First-principles data

scalar-relativistic MP2 predicts that an isolated pair of neutral Pd and In atoms (lowest electronic state found, classical scattering by the repulsive part of the potential, by centre-of-mass energy) (remark: not checked against measurements) has a cross section for momentum transfer at an energy of 100 eV of 5.31 Å² and a cross section for momentum transfer at an energy of 300 eV of 3.44 Å².
scalar-relativistic LDA gives an isolated pair of neutral Zr and Rh atoms (lowest electronic state found, classical scattering by the repulsive part of the potential, by centre-of-mass energy) (remark: not checked against measurements) a cross section for momentum transfer at an energy of 100 eV of 4.36 Å², a cross section for momentum transfer at an energy of 300 eV of 2.96 Å², a cross section for momentum transfer at an energy of 1000 eV of 1.75 Å² and a cross section for momentum transfer at an energy of 3000 eV of 0.926 Å².
scalar-relativistic ωB97M-V predicts that a free pair of neutral zinc and osmium atoms (lowest electronic state found, classical scattering by the repulsive part of the potential, by centre-of-mass energy) (remark: not checked against measurements) has a cross section for momentum transfer at an energy of 100 eV of 4.41 Å², a cross section for momentum transfer at an energy of 300 eV of 2.83 Å², a cross section for momentum transfer at an energy of 1000 eV of 1.63 Å² and a cross section for momentum transfer at an energy of 3000 eV of 0.923 Å².
scalar-relativistic MP2 gives a free pair of neutral hydrogen and boron atoms (lowest electronic state found, classical scattering by the repulsive part of the potential, by centre-of-mass energy) (remark: not checked against measurements) a cross section for momentum transfer at an energy of 100 eV of 0.352 Å², a cross section for momentum transfer at an energy of 300 eV of 0.108 Å² and a cross section for momentum transfer at an energy of 1000 eV of 0.0223 Å².
scalar-relativistic LDA gives an isolated pair of neutral N and O atoms (lowest electronic state found, classical scattering by the repulsive part of the potential, by centre-of-mass energy) (remark: not checked against measurements) a cross section for momentum transfer at an energy of 100 eV of 1.12 Å², a cross section for momentum transfer at an energy of 300 eV of 0.651 Å², a cross section for momentum transfer at an energy of 1000 eV of 0.262 Å² and a cross section for momentum transfer at an energy of 3000 eV of 0.0881 Å².
scalar-relativistic PBE0 predicts that a free pair of neutral fluorine and cobalt atoms (lowest electronic state found, classical scattering by the repulsive part of the potential, by centre-of-mass energy) (remark: not checked against measurements) has a cross section for momentum transfer at an energy of 100 eV of 2.21 Å², a cross section for momentum transfer at an energy of 300 eV of 1.26 Å², a cross section for momentum transfer at an energy of 1000 eV of 0.624 Å² and a cross section for momentum transfer at an energy of 3000 eV of 0.283 Å².
scalar-relativistic r2SCAN predicts that a free pair of neutral silicon and tungsten atoms (lowest electronic state found, classical scattering by the repulsive part of the potential, by centre-of-mass energy) (remark: not checked against measurements) has a cross section for momentum transfer at an energy of 100 eV of 3.93 Å², a cross section for momentum transfer at an energy of 300 eV of 2.42 Å², a cross section for momentum transfer at an energy of 1000 eV of 1.25 Å² and a cross section for momentum transfer at an energy of 3000 eV of 0.636 Å².
scalar-relativistic LDA gives a free pair of neutral hafnium and lead atoms (lowest electronic state found, classical scattering by the repulsive part of the potential, by centre-of-mass energy) (remark: not checked against measurements) a cross section for momentum transfer at an energy of 100 eV of 5.87 Å², a cross section for momentum transfer at an energy of 300 eV of 3.84 Å², a cross section for momentum transfer at an energy of 1000 eV of 2.26 Å² and a cross section for momentum transfer at an energy of 3000 eV of 1.32 Å².
scalar-relativistic MP2 gives a free pair of neutral titanium and iron atoms (lowest electronic state found, classical scattering by the repulsive part of the potential, by centre-of-mass energy) (remark: not checked against measurements; less sure, as one determinant describes the pair poorly; far from CCSD(T), as second order isn't enough) a cross section for momentum transfer at an energy of 100 eV of 2.73 Å², a cross section for momentum transfer at an energy of 300 eV of 1.76 Å², a cross section for momentum transfer at an energy of 1000 eV of 0.990 Å² and a cross section for momentum transfer at an energy of 3000 eV of 0.499 Å².
scalar-relativistic LDA predicts that a free pair of neutral neon and copper atoms (lowest electronic state found, classical scattering by the repulsive part of the potential, by centre-of-mass energy) (remark: not checked against measurements) has a cross section for momentum transfer at an energy of 100 eV of 2.54 Å², a cross section for momentum transfer at an energy of 300 eV of 1.46 Å², a cross section for momentum transfer at an energy of 1000 eV of 0.694 Å² and a cross section for momentum transfer at an energy of 3000 eV of 0.322 Å².
scalar-relativistic MP2 gives an isolated pair of neutral S and As atoms (lowest electronic state found, classical scattering by the repulsive part of the potential, by centre-of-mass energy) (remark: not checked against measurements) a cross section for momentum transfer at an energy of 100 eV of 3.54 Å², a cross section for momentum transfer at an energy of 300 eV of 2.04 Å² and a cross section for momentum transfer at an energy of 1000 eV of 1.03 Å².
scalar-relativistic LDA predicts that a free pair of neutral yttrium and indium atoms (lowest electronic state found, classical scattering by the repulsive part of the potential, by centre-of-mass energy) (remark: not checked against measurements) has a cross section for momentum transfer at an energy of 100 eV of 5.20 Å², a cross section for momentum transfer at an energy of 300 eV of 3.23 Å², a cross section for momentum transfer at an energy of 1000 eV of 1.82 Å² and a cross section for momentum transfer at an energy of 3000 eV of 0.965 Å².
scalar-relativistic LDA predicts that a free pair of neutral vanadium and strontium atoms (lowest electronic state found, classical scattering by the repulsive part of the potential, by centre-of-mass energy) (remark: not checked against measurements) has a cross section for momentum transfer at an energy of 100 eV of 3.96 Å², a cross section for momentum transfer at an energy of 300 eV of 2.44 Å², a cross section for momentum transfer at an energy of 1000 eV of 1.29 Å² and a cross section for momentum transfer at an energy of 3000 eV of 0.636 Å².
scalar-relativistic LDA predicts that a free pair of neutral sulfur and platinum atoms (lowest electronic state found, classical scattering by the repulsive part of the potential, by centre-of-mass energy) (remark: not checked against measurements) has a cross section for momentum transfer at an energy of 100 eV of 3.91 Å², a cross section for momentum transfer at an energy of 300 eV of 2.54 Å², a cross section for momentum transfer at an energy of 1000 eV of 1.38 Å² and a cross section for momentum transfer at an energy of 3000 eV of 0.710 Å².
scalar-relativistic LDA gives an isolated pair of neutral Ar and Sr atoms (lowest electronic state found, classical scattering by the repulsive part of the potential, by centre-of-mass energy) (remark: not checked against measurements) a cross section for momentum transfer at an energy of 100 eV of 4.43 Å², a cross section for momentum transfer at an energy of 300 eV of 2.53 Å², a cross section for momentum transfer at an energy of 1000 eV of 1.20 Å² and a cross section for momentum transfer at an energy of 3000 eV of 0.576 Å².
scalar-relativistic ωB97M-V gives a free pair of neutral argon and niobium atoms (lowest electronic state found, classical scattering by the repulsive part of the potential, by centre-of-mass energy) (remark: not checked against measurements) a cross section for momentum transfer at an energy of 100 eV of 4.18 Å², a cross section for momentum transfer at an energy of 300 eV of 2.48 Å², a cross section for momentum transfer at an energy of 1000 eV of 1.25 Å² and a cross section for momentum transfer at an energy of 3000 eV of 0.598 Å².
scalar-relativistic r2SCAN predicts that a free pair of neutral technetium and ruthenium atoms (lowest electronic state found, classical scattering by the repulsive part of the potential, by centre-of-mass energy) (remark: not checked against measurements) has a cross section for momentum transfer at an energy of 100 eV of 4.38 Å², a cross section for momentum transfer at an energy of 300 eV of 2.98 Å², a cross section for momentum transfer at an energy of 1000 eV of 1.77 Å² and a cross section for momentum transfer at an energy of 3000 eV of 0.955 Å².
scalar-relativistic Hartree-Fock predicts that a free pair of neutral vanadium and tellurium atoms (lowest electronic state found, classical scattering by the repulsive part of the potential, by centre-of-mass energy) (remark: not checked against measurements) has a cross section for momentum transfer at an energy of 100 eV of 4.79 Å², a cross section for momentum transfer at an energy of 300 eV of 2.92 Å², a cross section for momentum transfer at an energy of 1000 eV of 1.48 Å² and a cross section for momentum transfer at an energy of 3000 eV of 0.764 Å².
scalar-relativistic r2SCAN gives a free pair of neutral hydrogen and cobalt atoms (lowest electronic state found, classical scattering by the repulsive part of the potential, by centre-of-mass energy) (remark: not checked against measurements) a cross section for momentum transfer at an energy of 100 eV of 0.729 Å², a cross section for momentum transfer at an energy of 300 eV of 0.345 Å², a cross section for momentum transfer at an energy of 1000 eV of 0.122 Å² and a cross section for momentum transfer at an energy of 3000 eV of 0.0358 Å².
scalar-relativistic PBE0 predicts that a free pair of neutral strontium and lanthanum atoms (lowest electronic state found, classical scattering by the repulsive part of the potential, by centre-of-mass energy) (remark: not checked against measurements) has a cross section for momentum transfer at an energy of 100 eV of 5.85 Å², a cross section for momentum transfer at an energy of 300 eV of 3.57 Å², a cross section for momentum transfer at an energy of 1000 eV of 1.90 Å² and a cross section for momentum transfer at an energy of 3000 eV of 1.01 Å².
scalar-relativistic CCSD(T) gives a free pair of neutral sodium and tungsten atoms (lowest electronic state found, classical scattering by the repulsive part of the potential, by centre-of-mass energy) (remark: not checked against measurements; less sure, as one determinant describes the pair poorly) a cross section for momentum transfer at an energy of 100 eV of 3.63 Å², a cross section for momentum transfer at an energy of 300 eV of 2.10 Å², a cross section for momentum transfer at an energy of 1000 eV of 1.09 Å² and a cross section for momentum transfer at an energy of 3000 eV of 0.546 Å².
scalar-relativistic MP2 gives a free pair of neutral technetium and indium atoms (lowest electronic state found, classical scattering by the repulsive part of the potential, by centre-of-mass energy) (remark: not checked against measurements) a cross section for momentum transfer at an energy of 100 eV of 5.17 Å², a cross section for momentum transfer at an energy of 300 eV of 3.28 Å², a cross section for momentum transfer at an energy of 1000 eV of 1.86 Å² and a cross section for momentum transfer at an energy of 3000 eV of 1.02 Å².
scalar-relativistic MP2 predicts that an isolated pair of neutral As and Mo atoms (lowest electronic state found, classical scattering by the repulsive part of the potential, by centre-of-mass energy) (remark: not checked against measurements; less sure, as one determinant describes the pair poorly) has a cross section for momentum transfer at an energy of 100 eV of 4.48 Å², a cross section for momentum transfer at an energy of 300 eV of 2.79 Å² and a cross section for momentum transfer at an energy of 1000 eV of 1.49 Å².
scalar-relativistic ωB97M-V gives a free pair of neutral technetium and lanthanum atoms (lowest electronic state found, classical scattering by the repulsive part of the potential, by centre-of-mass energy) (remark: not checked against measurements) a cross section for momentum transfer at an energy of 100 eV of 5.02 Å², a cross section for momentum transfer at an energy of 300 eV of 3.42 Å², a cross section for momentum transfer at an energy of 1000 eV of 1.96 Å² and a cross section for momentum transfer at an energy of 3000 eV of 1.07 Å².